Calculated properties

With PET-OMat-S (machine-learned potential), we obtain for Sn2CGe (space group P63mc) a VRH shear modulus G of 29.05 GPa, an aggregate Young's modulus Y (VRH) of 75.41 GPa, an elastic stiffness coefficient c11 of 91.78 GPa, an elastic stiffness coefficient c12 of 42.07 GPa, an elastic stiffness coefficient c13 of 42.61 GPa and an elastic stiffness coefficient c33 of 127.1 GPa.

Calculations on InAlGa2O6 (space group Cm, No. 8) with MACE-MPA-0 (machine-learned potential) yield a VRH shear modulus G of 64.22 GPa, an aggregate Young's modulus Y (VRH) of 167.3 GPa, a maximum phonon frequency at Γ (simulation cell) of 739.7 cm-1, a ΔH_mix relative to GaAlO3 (Cm) and GaInO3 (Cm) of -19.79 meV/atom, a νH of 0.302 and a polycrystalline longitudinal elastic wave velocity vl of 6.478 km s⁻¹.

Calculations on Si7Ge (space group P-43m, No. 215) with MACE-MPA-0 (machine-learned potential) yield a VRH shear modulus G of 47.52 GPa, an aggregate Young's modulus Y (VRH) of 119.8 GPa, a mixing enthalpy (reference states: Ge and Si, both in space group Fd-3m) of 7.311 meV/atom, a νH of 0.261, an estimated Vickers hardness (empirical correlation) of 7.175 GPa and a polycrystalline longitudinal elastic wave velocity vl of 7.387 km s⁻¹.

Calculations on BiSr4Sb (space group I4mm, No. 107) with SevenNet-0 (machine-learned potential) yield a VRH shear modulus G of 9.43 GPa, an aggregate Young's modulus Y (VRH) of 24.93 GPa, an elastic stiffness coefficient c11 of 28.91 GPa, an elastic stiffness coefficient c12 of 17.59 GPa, an elastic stiffness coefficient c13 of 17.35 GPa and an elastic stiffness coefficient c33 of 54.35 GPa.

Calculations on AlGa2P2As (space group Cm, No. 8) with PET-MAD-S 1.6 (machine-learned potential) yield a VRH shear modulus G of 45.43 GPa and an aggregate Young's modulus Y (VRH) of 113.1 GPa.

With SevenNet-0 (machine-learned potential), we obtain for Mo2AsP (space group Pmn21, No. 31) a VRH shear modulus G of 46.35 GPa, an aggregate Young's modulus Y (VRH) of 127.7 GPa, a νH of 0.378, a polycrystalline longitudinal elastic wave velocity vl of 5.505 km s⁻¹, a transverse elastic wave velocity in the polycrystal of 2.439 km s⁻¹ and a Debye temperature from elastic constants of 326.1 K.

With DFT (PBEsol), we obtain for GaInSb2 (space group P3m1, No. 156) (remark: doubtful) a VRH shear modulus G of 23.14 GPa, an aggregate Young's modulus Y (VRH) of 59.54 GPa, an elastic stiffness coefficient c11 of 77.41 GPa, an elastic stiffness coefficient c12 of 33.39 GPa, an elastic stiffness coefficient c13 of 25.04 GPa and an elastic stiffness coefficient c33 of 97.14 GPa.

Calculations on CoPdNi2 (space group C2/m) with MACE-MPA-0 (machine-learned potential) yield a VRH shear modulus G of 89.71 GPa, an aggregate Young's modulus Y (VRH) of 232.9 GPa, a νH of 0.298, a polycrystalline longitudinal elastic wave velocity vl of 5.699 km s⁻¹, a transverse elastic wave velocity in the polycrystal of 3.057 km s⁻¹ and a Debye temperature from elastic constants of 441.2 K.